Relaxed structures from a DFT study of these cases:
- MoCl5 adsorbed on a full inhibitor layer of diethyl sulfide (bound by Et2S → C2H5S* + C2H5*; 2.2 per nm²) on bare TiN(100)
- the reaction [C2H5S]* + MoCl5 → Cl* + [C2H5S]MoCl4* at a full inhibitor layer of diethyl sulfide (bound by Et2S → C2H5S* + C2H5*; 2.2 per nm²) on bare TiN(100)
- MoCl5 adsorbed on a full inhibitor layer of diethyl sulfide (bound by Et2S → C2H5S* + C2H5*; 2.2 per nm²), less one molecule per cell, on bare TiN(100)
- the reaction [C2H5S]* + MoCl5 → Cl* + [C2H5S]MoCl4* at a full inhibitor layer of diethyl sulfide (bound by Et2S → C2H5S* + C2H5*; 2.2 per nm²), less one molecule per cell, on bare TiN(100)

They can include metastable forms and reference structures, such as a clean host or a free molecule. Learned potentials proposed many of the starting structures, and made any amorphous part.

A slab (C12Cl5H30MoN80S3Ti80, net moment 1 μB), relaxed in r2SCAN+rVV10 with the first 80 atoms held:
211
Lattice="13.3585 0 0 0 13.3585 0 0 0 25" pbc="T T F"
N 0 0 6
N 6.679 0 6
Ti 4.676 0.668 6
Ti 11.355 0.668 6
N 2.672 1.336 6
N 9.351 1.336 6
Ti 0.668 2.004 6
Ti 7.347 2.004 6
N 5.343 2.672 6
N 12.023 2.672 6
Ti 3.34 3.34 6
Ti 10.019 3.34 6
N 1.336 4.008 6
N 8.015 4.008 6
Ti 6.011 4.676 6
Ti 12.691 4.676 6
N 4.008 5.343 6
N 10.687 5.343 6
Ti 2.004 6.011 6
Ti 8.683 6.011 6
N 0 6.679 6
N 6.679 6.679 6
Ti 4.676 7.347 6
Ti 11.355 7.347 6
N 2.672 8.015 6
N 9.351 8.015 6
Ti 0.668 8.683 6
Ti 7.347 8.683 6
N 5.343 9.351 6
N 12.023 9.351 6
Ti 3.34 10.019 6
Ti 10.019 10.019 6
N 1.336 10.687 6
N 8.015 10.687 6
Ti 6.011 11.355 6
Ti 12.691 11.355 6
N 4.008 12.023 6
N 10.687 12.023 6
Ti 2.004 12.691 6
Ti 8.683 12.691 6
Ti 0 0 8.112
Ti 6.679 0 8.112
N 4.676 0.668 8.112
N 11.355 0.668 8.112
Ti 2.672 1.336 8.112
Ti 9.351 1.336 8.112
N 0.668 2.004 8.112
N 7.347 2.004 8.112
Ti 5.343 2.672 8.112
Ti 12.023 2.672 8.112
N 3.34 3.34 8.112
N 10.019 3.34 8.112
Ti 1.336 4.008 8.112
Ti 8.015 4.008 8.112
N 6.011 4.676 8.112
N 12.691 4.676 8.112
Ti 4.008 5.343 8.112
Ti 10.687 5.343 8.112
N 2.004 6.011 8.112
N 8.683 6.011 8.112
Ti 0 6.679 8.112
Ti 6.679 6.679 8.112
N 4.676 7.347 8.112
N 11.355 7.347 8.112
Ti 2.672 8.015 8.112
Ti 9.351 8.015 8.112
N 0.668 8.683 8.112
N 7.347 8.683 8.112
Ti 5.343 9.351 8.112
Ti 12.023 9.351 8.112
N 3.34 10.019 8.112
N 10.019 10.019 8.112
Ti 1.336 10.687 8.112
Ti 8.015 10.687 8.112
N 6.011 11.355 8.112
N 12.691 11.355 8.112
Ti 4.008 12.023 8.112
Ti 10.687 12.023 8.112
N 2.004 12.691 8.112
N 8.683 12.691 8.112
N 6.674 0 10.238
Ti 4.716 0.667 10.215
Ti 11.368 0.673 10.216
N 2.675 1.328 10.226
N 9.344 1.339 10.246
Ti 0.642 1.994 10.187
Ti 7.314 1.982 10.211
Ti 3.363 3.335 10.191
Ti 10.048 3.365 10.221
N 1.333 4.019 10.228
N 8.023 4.008 10.249
Ti 6.011 4.694 10.222
Ti 12.647 4.674 10.216
N 10.689 5.346 10.246
Ti 2.044 6.048 10.217
Ti 8.718 6.035 10.237
N 0.005 6.674 10.244
Ti 11.353 7.343 10.24
Ti 4.676 7.354 10.241
N 2.673 8.012 10.247
Ti 0.673 8.685 10.226
Ti 3.342 9.974 10.23
Ti 10.01 9.986 10.228
Ti 12.687 11.349 10.204
Ti 6.026 11.365 10.238
N 4 12.017 10.25
N 10.674 12.018 10.247
Ti 1.979 12.686 10.234
Ti 8.634 12.684 10.218
N 13.352 0 10.258
N 5.344 2.68 10.256
N 12.02 2.666 10.262
N 4.016 5.342 10.269
N 6.687 6.688 10.284
N 9.347 8.015 10.274
N 12.024 9.347 10.269
N 5.348 9.356 10.285
N 1.337 10.684 10.255
N 8.014 10.678 10.275
Ti 7.336 8.687 10.388
Ti 2.667 1.329 12.206
Ti 9.335 1.324 12.228
N 0.72 2.029 12.219
N 3.276 3.31 12.213
Ti 1.333 4.009 12.188
Ti 8.032 4.009 12.231
N 12.692 11.401 12.248
Ti 3.984 12.038 12.235
Ti 10.705 12.015 12.236
N 11.292 0.635 12.273
N 7.341 2.027 12.328
N 6.054 4.677 12.26
N 12.719 4.661 12.334
N 2.016 5.973 12.322
N 8.709 5.986 12.341
Ti 0.006 6.685 12.25
N 4.655 7.336 12.345
N 0.674 8.668 12.282
N 3.298 10.026 12.331
N 10.037 10.021 12.291
Ti 1.312 10.691 12.278
N 5.998 11.39 12.33
N 8.678 12.723 12.312
Ti 13.352 0.036 12.366
N 4.649 0.677 12.354
Ti 12.039 2.621 12.372
Ti 5.331 2.699 12.374
N 10.026 3.312 12.354
Ti 4.017 5.276 12.354
Ti 6.664 6.657 12.43
N 11.4 7.341 12.352
Ti 9.415 7.99 12.411
N 7.35 8.69 12.432
Ti 5.297 9.372 12.431
Ti 8.023 10.741 12.418
N 1.995 12.698 12.399
Ti 6.637 0.043 12.541
Ti 2.662 7.977 12.527
Ti 12.042 9.39 12.458
Ti 10.723 5.281 12.562
S 12.911 1.473 14.518
H 2.618 2.642 14.524
H 0.117 7.322 14.508
S 4.743 3.79 14.562
C 2.257 7.755 14.614
Mo 7.342 8.746 14.636
C 6.605 0.339 14.651
C 10.898 4.939 14.665
H 1.154 5.881 14.743
S 12.492 10.335 14.672
H 11.675 4.181 14.824
Cl 6.5 6.488 14.822
Cl 9.598 7.925 14.803
Cl 5.084 9.634 14.822
Cl 8.319 10.951 14.803
H 10.995 0.09 14.931
H 8.763 0.248 14.946
H 5.79 1.029 14.893
H 8.082 1.89 14.943
H 9.194 3.62 14.918
C 1.036 6.939 14.996
H 2.167 8.783 14.989
H 11.294 5.874 15.084
H 3.165 7.332 15.063
H 6.334 12.717 15.063
C 7.903 0.854 15.25
C 3.38 2.83 15.297
H 8.847 5.308 15.312
C 9.611 4.532 15.365
C 11.548 0.815 15.538
H 3.784 1.861 15.601
H 10.874 1.644 15.768
H 12.135 8.294 15.94
H 0.79 6.973 16.064
H 2.375 4.53 16.184
C 12.206 9.351 16.192
H 7.905 0.852 16.347
H 9.76 4.306 16.428
C 2.744 3.545 16.477
H 11.228 9.657 16.57
H 12.754 12.706 16.55
C 12.065 0.154 16.802
H 0.917 9.298 16.844
H 1.902 2.961 16.857
Cl 7.355 8.754 17.002
C 13.297 9.599 17.219
H 3.466 3.684 17.281
H 12.587 0.873 17.436
H 11.234 13.089 17.371
H 13.352 10.654 17.49
H 13.087 9.029 18.128

A slab (C12H30N80S3Ti80), relaxed in r2SCAN+rVV10 with the first 80 atoms held:
205
Lattice="13.3585 0 0 0 13.3585 0 0 0 25" pbc="T T F"
N 0 0 6
N 6.679 0 6
Ti 4.676 0.668 6
Ti 11.355 0.668 6
N 2.672 1.336 6
N 9.351 1.336 6
Ti 0.668 2.004 6
Ti 7.347 2.004 6
N 5.343 2.672 6
N 12.023 2.672 6
Ti 3.34 3.34 6
Ti 10.019 3.34 6
N 1.336 4.008 6
N 8.015 4.008 6
Ti 6.011 4.676 6
Ti 12.691 4.676 6
N 4.008 5.343 6
N 10.687 5.343 6
Ti 2.004 6.011 6
Ti 8.683 6.011 6
N 0 6.679 6
N 6.679 6.679 6
Ti 4.676 7.347 6
Ti 11.355 7.347 6
N 2.672 8.015 6
N 9.351 8.015 6
Ti 0.668 8.683 6
Ti 7.347 8.683 6
N 5.343 9.351 6
N 12.023 9.351 6
Ti 3.34 10.019 6
Ti 10.019 10.019 6
N 1.336 10.687 6
N 8.015 10.687 6
Ti 6.011 11.355 6
Ti 12.691 11.355 6
N 4.008 12.023 6
N 10.687 12.023 6
Ti 2.004 12.691 6
Ti 8.683 12.691 6
Ti 0 0 8.112
Ti 6.679 0 8.112
N 4.676 0.668 8.112
N 11.355 0.668 8.112
Ti 2.672 1.336 8.112
Ti 9.351 1.336 8.112
N 0.668 2.004 8.112
N 7.347 2.004 8.112
Ti 5.343 2.672 8.112
Ti 12.023 2.672 8.112
N 3.34 3.34 8.112
N 10.019 3.34 8.112
Ti 1.336 4.008 8.112
Ti 8.015 4.008 8.112
N 6.011 4.676 8.112
N 12.691 4.676 8.112
Ti 4.008 5.343 8.112
Ti 10.687 5.343 8.112
N 2.004 6.011 8.112
N 8.683 6.011 8.112
Ti 0 6.679 8.112
Ti 6.679 6.679 8.112
N 4.676 7.347 8.112
N 11.355 7.347 8.112
Ti 2.672 8.015 8.112
Ti 9.351 8.015 8.112
N 0.668 8.683 8.112
N 7.347 8.683 8.112
Ti 5.343 9.351 8.112
Ti 12.023 9.351 8.112
N 3.34 10.019 8.112
N 10.019 10.019 8.112
Ti 1.336 10.687 8.112
Ti 8.015 10.687 8.112
N 6.011 11.355 8.112
N 12.691 11.355 8.112
Ti 4.008 12.023 8.112
Ti 10.687 12.023 8.112
N 2.004 12.691 8.112
N 8.683 12.691 8.112
N 6.683 0.002 10.244
Ti 4.717 0.678 10.225
Ti 11.357 0.651 10.235
N 2.679 1.338 10.233
Ti 0.642 2.001 10.196
Ti 7.325 1.978 10.233
Ti 3.359 3.347 10.207
Ti 10.051 3.349 10.24
N 1.332 4.022 10.243
N 8.024 3.996 10.246
Ti 6.008 4.675 10.216
Ti 12.651 4.684 10.235
N 10.691 5.343 10.248
Ti 2.03 6.048 10.233
Ti 8.731 5.994 10.216
N 6.683 6.677 10.242
Ti 4.638 7.338 10.228
Ti 11.356 7.337 10.244
N 9.349 8.015 10.237
Ti 0.675 8.681 10.238
Ti 7.335 8.682 10.221
N 5.341 9.353 10.245
Ti 3.335 9.978 10.227
Ti 10.032 10.021 10.206
N 1.338 10.689 10.246
N 8.009 10.684 10.237
Ti 6.01 11.395 10.222
Ti 12.689 11.367 10.222
N 3.999 12.022 10.245
Ti 1.992 12.696 10.227
Ti 8.661 12.69 10.236
N 13.356 0.004 10.266
N 9.35 1.336 10.254
N 5.347 2.68 10.266
N 12.021 2.665 10.27
N 4.011 5.339 10.269
N 0.004 6.679 10.253
N 2.664 8.017 10.252
N 12.026 9.352 10.267
N 10.679 12.017 10.268
Ti 2.676 1.333 12.212
N 0.724 2.033 12.225
Ti 1.337 4.017 12.214
Ti 8.04 4.012 12.241
Ti 6.686 6.688 12.221
Ti 9.351 8.009 12.227
Ti 5.334 9.341 12.235
N 9.956 9.99 12.25
Ti 1.343 10.699 12.239
Ti 7.995 10.69 12.224
Ti 4.008 12.032 12.233
N 11.3 0.622 12.297
Ti 9.343 1.304 12.251
N 3.286 3.313 12.25
N 6.076 4.706 12.266
N 8.683 6.017 12.338
Ti 13.349 6.699 12.269
N 0.656 8.702 12.341
N 12.739 11.396 12.282
Ti 13.345 0.041 12.369
N 4.665 0.677 12.376
N 7.347 2.018 12.361
Ti 12.041 2.647 12.378
Ti 5.342 2.713 12.367
N 10.03 3.315 12.371
N 12.701 4.67 12.381
Ti 4.032 5.301 12.372
N 2.009 5.995 12.355
N 4.684 7.34 12.388
N 11.356 7.364 12.39
N 7.34 8.682 12.384
Ti 12.01 9.386 12.37
N 3.344 10.026 12.376
N 5.998 11.348 12.366
Ti 10.71 11.968 12.354
N 2.012 12.701 12.389
N 8.679 12.67 12.364
Ti 6.66 0.016 12.528
Ti 10.695 5.332 12.531
Ti 2.673 7.997 12.53
S 12.938 1.539 14.536
S 4.818 4.013 14.559
H 0.627 6.533 14.604
S 11.542 10.598 14.571
C 6.769 0.13 14.676
H 3.026 2.408 14.73
H 8.775 3.864 14.715
C 10.491 5.222 14.673
C 2.38 7.857 14.663
H 9.443 9.437 14.729
H 8.451 1.514 14.789
H 1.919 4.674 14.867
H 5.992 0.842 14.98
H 11.261 4.507 14.993
H 8.361 5.56 15.013
H 3.135 7.137 15.006
H 0.257 8.233 14.986
H 8.889 13.171 15.008
H 10.981 0.264 15.056
H 10.774 6.194 15.097
C 0.991 7.438 15.132
H 2.644 8.823 15.113
H 6.482 12.513 15.092
C 8.121 0.557 15.227
C 9.123 4.797 15.193
C 3.412 3.196 15.389
C 10.239 9.673 15.45
C 11.601 0.956 15.629
C 2.299 4.157 15.756
H 10.677 8.725 15.773
H 10.988 1.822 15.891
H 1.465 3.628 16.222
H 0.954 7.151 16.191
H 8.13 0.719 16.313
H 3.81 2.697 16.275
H 9.106 4.58 16.268
H 9.229 11.382 16.316
H 2.659 4.933 16.433
C 9.673 10.438 16.634
H 12.735 12.755 16.598
C 12.146 0.273 16.871
H 8.902 9.85 17.138
H 12.776 0.951 17.447
H 10.458 10.663 17.357
H 11.322 13.3 17.509

A slab (C12Cl5H30MoN80S3Ti80, net moment 2.5 μB), relaxed in r2SCAN+rVV10 with the first 80 atoms held:
211
Lattice="13.3585 0 0 0 13.3585 0 0 0 25" pbc="T T F"
N 0 0 6
N 6.679 0 6
Ti 4.676 0.668 6
Ti 11.355 0.668 6
N 2.672 1.336 6
N 9.351 1.336 6
Ti 0.668 2.004 6
Ti 7.347 2.004 6
N 5.343 2.672 6
N 12.023 2.672 6
Ti 3.34 3.34 6
Ti 10.019 3.34 6
N 1.336 4.008 6
N 8.015 4.008 6
Ti 6.011 4.676 6
Ti 12.691 4.676 6
N 4.008 5.343 6
N 10.687 5.343 6
Ti 2.004 6.011 6
Ti 8.683 6.011 6
N 0 6.679 6
N 6.679 6.679 6
Ti 4.676 7.347 6
Ti 11.355 7.347 6
N 2.672 8.015 6
N 9.351 8.015 6
Ti 0.668 8.683 6
Ti 7.347 8.683 6
N 5.343 9.351 6
N 12.023 9.351 6
Ti 3.34 10.019 6
Ti 10.019 10.019 6
N 1.336 10.687 6
N 8.015 10.687 6
Ti 6.011 11.355 6
Ti 12.691 11.355 6
N 4.008 12.023 6
N 10.687 12.023 6
Ti 2.004 12.691 6
Ti 8.683 12.691 6
Ti 0 0 8.112
Ti 6.679 0 8.112
N 4.676 0.668 8.112
N 11.355 0.668 8.112
Ti 2.672 1.336 8.112
Ti 9.351 1.336 8.112
N 0.668 2.004 8.112
N 7.347 2.004 8.112
Ti 5.343 2.672 8.112
Ti 12.023 2.672 8.112
N 3.34 3.34 8.112
N 10.019 3.34 8.112
Ti 1.336 4.008 8.112
Ti 8.015 4.008 8.112
N 6.011 4.676 8.112
N 12.691 4.676 8.112
Ti 4.008 5.343 8.112
Ti 10.687 5.343 8.112
N 2.004 6.011 8.112
N 8.683 6.011 8.112
Ti 0 6.679 8.112
Ti 6.679 6.679 8.112
N 4.676 7.347 8.112
N 11.355 7.347 8.112
Ti 2.672 8.015 8.112
Ti 9.351 8.015 8.112
N 0.668 8.683 8.112
N 7.347 8.683 8.112
Ti 5.343 9.351 8.112
Ti 12.023 9.351 8.112
N 3.34 10.019 8.112
N 10.019 10.019 8.112
Ti 1.336 10.687 8.112
Ti 8.015 10.687 8.112
N 6.011 11.355 8.112
N 12.691 11.355 8.112
Ti 4.008 12.023 8.112
Ti 10.687 12.023 8.112
N 2.004 12.691 8.112
N 8.683 12.691 8.112
N 6.678 0.004 10.239
Ti 4.718 0.672 10.224
Ti 11.368 0.665 10.211
N 2.68 1.336 10.234
N 9.347 1.341 10.245
Ti 0.651 1.999 10.201
Ti 7.322 1.997 10.234
Ti 3.363 3.347 10.208
Ti 10.029 3.361 10.238
N 1.334 4.02 10.24
Ti 6.037 4.696 10.244
Ti 12.652 4.675 10.228
Ti 8.712 5.993 10.235
Ti 2.024 6.053 10.235
Ti 4.655 7.332 10.234
Ti 11.355 7.342 10.246
N 2.667 8.015 10.243
N 9.347 8.011 10.248
Ti 0.662 8.682 10.243
Ti 7.331 8.665 10.238
N 5.341 9.352 10.246
Ti 3.329 9.971 10.224
Ti 10.035 10.005 10.21
N 1.336 10.686 10.248
N 8.011 10.68 10.24
Ti 12.692 11.348 10.224
Ti 6.011 11.387 10.221
N 3.997 12.019 10.242
N 10.675 12.022 10.243
Ti 1.987 12.695 10.224
Ti 8.64 12.699 10.225
N 5.347 2.686 10.265
N 12.019 2.665 10.268
N 8.021 4.001 10.265
N 4.015 5.339 10.267
N 10.692 5.346 10.25
N 0.001 6.675 10.255
N 6.686 6.68 10.27
N 12.024 9.349 10.261
N 13.355 13.355 10.262
Ti 2.67 1.329 12.214
Ti 9.336 1.317 12.236
N 0.723 2.03 12.249
N 3.29 3.314 12.245
Ti 1.342 4.01 12.219
Ti 1.331 10.694 12.245
Ti 7.996 10.698 12.241
Ti 4.005 12.033 12.228
Ti 10.692 12.007 12.238
N 11.291 0.628 12.253
N 7.336 1.985 12.333
N 12.708 4.649 12.324
N 6.059 4.699 12.285
N 8.715 6.013 12.338
Ti 13.356 6.693 12.275
N 4.67 7.343 12.333
N 11.357 7.361 12.34
Ti 9.351 8.017 12.253
N 7.345 8.704 12.347
Ti 5.327 9.341 12.251
N 3.331 10.035 12.329
N 9.981 10.022 12.282
N 5.989 11.349 12.33
N 12.702 11.38 12.336
N 8.682 12.688 12.338
Ti 13.356 0.028 12.375
N 4.668 0.675 12.384
Ti 12.042 2.616 12.366
Ti 5.338 2.691 12.35
N 10.046 3.32 12.356
Ti 8.034 4.019 12.384
Ti 4.022 5.322 12.351
N 2.004 6.008 12.382
Ti 6.688 6.694 12.4
N 0.666 8.686 12.36
N 2.004 12.695 12.386
Ti 12.002 9.388 12.479
Ti 6.669 0.007 12.552
Ti 10.714 5.32 12.561
Ti 2.677 8.007 12.566
S 12.861 1.313 14.538
H 1.694 4.406 14.535
H 9.826 1.575 14.644
S 4.68 3.978 14.563
C 11.123 5.41 14.647
H 13.278 5.745 14.572
H 10.173 7.928 14.703
C 2.916 8.14 14.666
H 4.928 9.015 14.661
H 7.241 10.925 14.671
C 6.781 13.064 14.658
Cl 8.098 3.793 14.795
Cl 6.752 6.885 14.826
H 9.307 9.485 14.808
S 11.683 9.817 14.804
H 3.037 2.256 14.861
H 11.17 4.354 14.95
H 12.327 7.222 14.891
H 8.657 11.982 14.915
H 11.293 12.867 14.877
H 3.194 7.123 14.977
H 5.742 12.984 15.007
H 7.167 0.638 15.092
H 10.231 5.816 15.142
C 12.382 6.145 15.078
H 1.933 8.349 15.111
H 3.628 10.162 15.072
C 7.591 11.866 15.136
C 10.145 8.904 15.208
C 3.956 9.124 15.182
C 11.512 0.439 15.414
C 3.266 3.18 15.408
C 2.049 4.07 15.521
C 10.269 1.279 15.605
H 1.227 3.54 16.004
H 10.481 2.212 16.128
H 2.279 4.977 16.081
H 12.608 6.036 16.146
H 9.503 0.739 16.165
H 4.207 8.956 16.235
H 7.51 11.686 16.214
Mo 6.354 4.827 16.269
H 11.926 0.136 16.378
H 3.642 2.889 16.39
C 9.973 8.691 16.7
H 9.04 8.158 16.894
H 10.791 8.096 17.106
H 9.952 9.648 17.224
Cl 4.603 5.925 17.331
Cl 6.116 2.781 17.368
Cl 8.065 5.559 17.67

A slab (C10ClH25N80S2Ti80), relaxed in r2SCAN+rVV10 with the first 80 atoms held:
198
Lattice="13.3585 0 0 0 13.3585 0 0 0 25" pbc="T T F"
N 0 0 6
N 6.679 0 6
Ti 4.676 0.668 6
Ti 11.355 0.668 6
N 2.672 1.336 6
N 9.351 1.336 6
Ti 0.668 2.004 6
Ti 7.347 2.004 6
N 5.343 2.672 6
N 12.023 2.672 6
Ti 3.34 3.34 6
Ti 10.019 3.34 6
N 1.336 4.008 6
N 8.015 4.008 6
Ti 6.011 4.676 6
Ti 12.691 4.676 6
N 4.008 5.343 6
N 10.687 5.343 6
Ti 2.004 6.011 6
Ti 8.683 6.011 6
N 0 6.679 6
N 6.679 6.679 6
Ti 4.676 7.347 6
Ti 11.355 7.347 6
N 2.672 8.015 6
N 9.351 8.015 6
Ti 0.668 8.683 6
Ti 7.347 8.683 6
N 5.343 9.351 6
N 12.023 9.351 6
Ti 3.34 10.019 6
Ti 10.019 10.019 6
N 1.336 10.687 6
N 8.015 10.687 6
Ti 6.011 11.355 6
Ti 12.691 11.355 6
N 4.008 12.023 6
N 10.687 12.023 6
Ti 2.004 12.691 6
Ti 8.683 12.691 6
Ti 0 0 8.112
Ti 6.679 0 8.112
N 4.676 0.668 8.112
N 11.355 0.668 8.112
Ti 2.672 1.336 8.112
Ti 9.351 1.336 8.112
N 0.668 2.004 8.112
N 7.347 2.004 8.112
Ti 5.343 2.672 8.112
Ti 12.023 2.672 8.112
N 3.34 3.34 8.112
N 10.019 3.34 8.112
Ti 1.336 4.008 8.112
Ti 8.015 4.008 8.112
N 6.011 4.676 8.112
N 12.691 4.676 8.112
Ti 4.008 5.343 8.112
Ti 10.687 5.343 8.112
N 2.004 6.011 8.112
N 8.683 6.011 8.112
Ti 0 6.679 8.112
Ti 6.679 6.679 8.112
N 4.676 7.347 8.112
N 11.355 7.347 8.112
Ti 2.672 8.015 8.112
Ti 9.351 8.015 8.112
N 0.668 8.683 8.112
N 7.347 8.683 8.112
Ti 5.343 9.351 8.112
Ti 12.023 9.351 8.112
N 3.34 10.019 8.112
N 10.019 10.019 8.112
Ti 1.336 10.687 8.112
Ti 8.015 10.687 8.112
N 6.011 11.355 8.112
N 12.691 11.355 8.112
Ti 4.008 12.023 8.112
Ti 10.687 12.023 8.112
N 2.004 12.691 8.112
N 8.683 12.691 8.112
Ti 4.713 0.656 10.216
Ti 11.366 0.668 10.211
N 2.68 1.338 10.24
N 9.35 1.341 10.243
Ti 0.651 2.003 10.207
Ti 7.329 1.974 10.224
N 5.348 2.682 10.242
Ti 3.348 3.337 10.227
Ti 10.044 3.362 10.235
N 1.337 4.021 10.246
N 8.02 4 10.25
Ti 6.027 4.714 10.226
Ti 12.66 4.673 10.233
N 4.008 5.344 10.243
N 10.69 5.345 10.245
Ti 8.708 6.008 10.231
Ti 2.016 6.061 10.228
Ti 4.666 7.346 10.229
Ti 11.355 7.338 10.247
N 2.668 8.019 10.243
N 9.349 8.013 10.248
Ti 0.658 8.687 10.242
Ti 7.33 8.65 10.24
N 5.344 9.356 10.247
Ti 3.327 9.974 10.223
Ti 10.039 10 10.215
N 8.013 10.674 10.243
Ti 12.692 11.347 10.228
Ti 6.015 11.388 10.223
N 3.997 12.015 10.242
N 10.677 12.021 10.24
Ti 1.989 12.705 10.231
Ti 8.645 12.696 10.223
N 6.679 13.356 10.24
N 13.356 0 10.264
N 12.022 2.667 10.267
N -0.001 6.677 10.255
N 6.685 6.679 10.275
N 12.023 9.348 10.263
N 1.336 10.691 10.25
Ti 2.676 1.34 12.227
Ti 9.334 1.325 12.23
Ti 5.344 2.668 12.234
Ti 1.355 4.013 12.223
Ti 8.017 4.02 12.24
Ti 4.017 5.347 12.24
Ti 5.337 9.338 12.246
Ti 1.327 10.701 12.246
Ti 8.002 10.695 12.238
Ti 4.006 12.03 12.227
Ti 10.693 12.011 12.228
N 11.292 0.633 12.25
N 0.727 2.036 12.259
N 6.011 4.659 12.342
N 12.707 4.656 12.344
N 8.702 5.998 12.332
Ti 13.354 6.691 12.263
N 4.674 7.348 12.322
N 11.356 7.348 12.347
Ti 9.347 8.007 12.255
N 3.331 10.036 12.336
N 9.99 10.022 12.297
N 5.993 11.346 12.337
N 12.697 11.381 12.346
N 8.684 12.685 12.34
Ti 13.355 0.036 12.368
N 4.673 0.67 12.365
N 7.346 2.007 12.372
Ti 12.042 2.625 12.362
N 3.348 3.345 12.384
N 10.019 3.322 12.377
N 2.002 6.012 12.376
N 0.669 8.689 12.358
N 7.345 8.694 12.357
N 2.006 12.701 12.391
Ti 10.705 5.307 12.545
Ti 6.684 6.68 12.481
Ti 2.671 8.023 12.544
Ti 12.002 9.38 12.479
Ti 6.678 13.35 12.521
S 12.822 1.337 14.554
H 10.174 7.842 14.647
H 9.839 1.815 14.74
C 10.943 5.302 14.673
C 2.91 8.113 14.665
H 4.954 8.893 14.728
H 7.185 10.925 14.686
C 6.767 13.069 14.658
Cl 6.743 6.61 14.811
H 9.351 9.42 14.78
S 11.74 9.666 14.841
H 11.14 12.98 14.766
H 13.103 5.325 14.878
H 12.374 6.951 14.875
H 8.623 11.949 14.922
H 10.877 4.25 14.975
H 3.157 7.087 14.97
H 3.693 10.116 15.027
H 5.726 13 15.003
H 7.174 0.63 15.099
H 10.06 5.798 15.101
H 1.929 8.342 15.101
C 7.554 11.858 15.147
C 12.235 5.911 15.203
C 10.162 8.803 15.18
C 3.969 9.071 15.196
C 11.434 0.482 15.38
C 10.245 1.377 15.662
H 9.444 0.82 16.154
H 7.476 11.683 16.227
H 11.832 0.064 16.307
H 10.525 2.219 16.297
H 12.287 5.942 16.298
H 4.157 8.951 16.269
C 9.938 8.544 16.658
H 8.982 8.035 16.801
H 10.732 7.917 17.067
H 9.923 9.482 17.215

A molecule (C2Cl4H5MoS, net moment 1 μB), relaxed in r2SCAN+rVV10:
13
C2Cl4H5MoS
S 1.212 0.464 -0.328
C 0.768 -1.228 0.201
C 0.083 -1.247 1.555
H 1.735 -1.735 0.236
H 0.159 -1.684 -0.577
H -0.876 -0.733 1.512
H -0.096 -2.282 1.854
H 0.701 -0.773 2.317
Mo -0.474 1.643 -1.209
Cl -0.565 1.586 -3.461
Cl 1.015 3.413 -1.3
Cl -1.715 2.727 0.326
Cl -1.947 -0.152 -1.128
